Computed values

Calculations on the matlockite-type BaFCl(100) surface [P4/nmm] (8.7 Å film) with PBE yield an E<sub>vac</sub> − E<sub>VBM</sub> of 6.30 eV.
With HSE06@PBE, we obtain for a sheet of HgSbSe2S (remark: doubtful) an E<sub>vac</sub> − E<sub>VBM</sub> of 6.08 eV.
With PBE, we obtain for the Y<sub>2</sub>Sc<sub>2</sub>InN<sub>5</sub>(110) surface [I4mm] (7.0 Å film) an E<sub>vac</sub> − E<sub>VBM</sub> of 3.19 eV.
With HSE06, we obtain for the α-magnesium bismuthide(11-20) surface (4.7 Å film) an E<sub>vac</sub> − E<sub>VBM</sub> of 4.82 eV.
With HSE06, we obtain for the (110) surface of titanium orthosilicate (TiSiO<sub>4</sub>) [Imm2] (9.7 Å film) an E<sub>vac</sub> − E<sub>VBM</sub> of 7.06 eV.
With PBE, we obtain for the wurtzite cadmium telluride(11-20) surface [P6<sub>3</sub>mc] (11.7 Å film) an E<sub>vac</sub> − E<sub>VBM</sub> of 5.37 eV. Measurements on CdTe (F-43m) find an ionisation energy of 5.9 eV (photoemission threshold).
With HSE06@PBE, we obtain for the ordered Sn<sub>0.25</sub>Si<sub>0.75</sub>(11-20) surface [R3m] (4.1 Å film, hydrogen-capped) an E<sub>vac</sub> − E<sub>VBM</sub> of 5.47 eV.
With LDA, we obtain for a freestanding sheet of ordered Sn<sub>0.5</sub>Ge<sub>0.5</sub>Se [Pmc2<sub>1</sub>] (2 layers) (remark: doubtful) an E<sub>vac</sub> − E<sub>VBM</sub> of 5.13 eV.
With r2SCAN+rVV10, we obtain for a freestanding sheet of In<sub>3</sub>AlGa<sub>2</sub>Se<sub>4</sub>Te<sub>2</sub> (remark: doubtful) an E<sub>vac</sub> − E<sub>VBM</sub> of 5.52 eV.
With r2SCAN, we obtain for the SSeSn3Te(11-20) surface [P3m1] (4.2 Å thick layer) an E<sub>vac</sub> − E<sub>VBM</sub> of 4.94 eV.
Calculations on a freestanding sheet of AlB<sub>3</sub>N<sub>4</sub> with PBEsol yield an E<sub>vac</sub> − E<sub>VBM</sub> of 5.67 eV.
With HSE06@PBE, we obtain for a freestanding sheet of rhombohedral boron nitride (4 layers) (remark: doubtful) an E<sub>vac</sub> − E<sub>VBM</sub> of 6.68 eV.